Computed values

According to DFT-PBE, Ga substituting for Sn in a sheet of ZrSnSe4 (1 in 6) has a work function of 6.02 eV.
At the DFT-PBEsol level, the (110) surface of Ti4CN3 [P4/mmm] (10.6 Å film) shows a work function of 3.20 eV.
At the DFT (LDA) level, the orthorhombic Fe3PtNi2 (100) surface [Cmmm] (film thickness 3.7 Å) shows a work function of 4.66 eV.
According to DFT-PBE, the orthorhombic PtNiGeSi (100) surface [Pmn21] (film thickness 5.3 Å) has a work function of 4.64 eV.
According to WC, a two-dimensional crystal of Nb3SnSe6S2 has a work function of 5.20 eV.
According to rev-vdW-DF2, a two-dimensional crystal of trigonal ZrSeTe [P3m1] (3 ML) (remark: doubtful) has a work function of 5.19 eV.
According to DFT-PBEsol, the orthorhombic PdSn (010) surface [Pnma] (film thickness 7.8 Å) has a work function of 4.48 eV.
In experiments on MoN (phase not stated), the work function is 5.33 eV (capacitor top electrode material). According to DFT-PBEsol, the WC-type molybdenum mononitride (11-20) surface (film thickness 10.0 Å) has a work function of 4.36 eV.
According to DFT (LDA), a sheet of Sc2Bi2As3I3 [C2/m] (1 layer) has a work function of 5.28 eV.
In the lab, Te (P3121) shows a work function of 4.8 eV (photoelectric). According to DFT-r2SCAN, the trigonal tellurium (0001) surface (film thickness 8.0 Å) has a work function of 4.72 eV.
At the DFT-r2SCAN level, a thin (001)-oriented layer of PtAl (approximately 7 Å thick) shows a work function of 4.56 eV.
At the TPSS level, the (100) surface of BiCuSeO [P4/nmm] (5.8 Å film) shows a work function of 3.89 eV.
Measurements on NbC (Fm-3m) find a work function of 3.8 eV. At the DFT-PBEsol level, the (110) surface plane of cubic NbC (niobium monocarbide) [F-43m] (film thickness 5.1 Å) shows a work function of 3.96 eV.
At the PW91 level, the trigonal TiCrSb2 (10-10) surface [P-3m1] (film thickness 14.0 Å) shows a work function of 4.59 eV.
According to DFT-PBE, the B2 ruthenium aluminide (110) surface (film thickness 4.2 Å) has a work function of 4.71 eV.
At the DFT-r2SCAN level, a thin (100)-oriented layer of Nb2C (niobium subcarbide) (thickness of about 11 Å, with substitution of the outermost Nb by W) shows a work function of 4.11 eV.
At the AM05 level, the (001) surface plane of orthorhombic CoB (cobalt monoboride) [Pnma] (film thickness 5.8 Å) shows a work function of 5.07 eV.
According to DFT (LDA), the trigonal AgInSn (11-20) surface [P3m1] (film thickness 5.2 Å) has a work function of 4.45 eV.
In experiments on Cd (hcp, P63/mmc), the work function is 4.2 eV. At the DFT-PBEsol level, the hcp cadmium metal (10-10) surface (film thickness 15.2 Å) shows a work function of 4.09 eV.
According to DFT (LDA), the tetragonal RuCoNiCu (100) surface [I-4m2] (film thickness 5.3 Å) has a work function of 5.29 eV.
At the DFT-PBE level, the monoclinic MgPb (001) surface [C2/m] (film thickness 16.1 Å) shows a work function of 3.93 eV.
According to DFT-PBEsol, the orthorhombic PdAuSn8 (010) surface [C222] (film thickness 17.3 Å) has a work function of 4.06 eV.
At the DFT-PBEsol level, the monoclinic TiMo2S4 (010) surface [C2/m] (film thickness 6.3 Å) shows a work function of 4.80 eV.
According to DFT-PBE, a (001) film of AuSn4 (about 10 Å thick, with Pb for the outermost Sn) has a work function of 3.87 eV.